r2SCAN gives an O atom (bonded to 2 In and 1 Zn at 1.89 to 2.14 Å) in amorphous InGaZnO4 (cooled at 3 K/ps) (defect-free, quenched sample 4) (remark: such values missed their lab check; a learned potential made the glass) a ¹⁷O NMR quadrupolar coupling parameter C_Q of 5.44 MHz and an asymmetry η$_Q$ of the quadrupole coupling tensor of 0.27.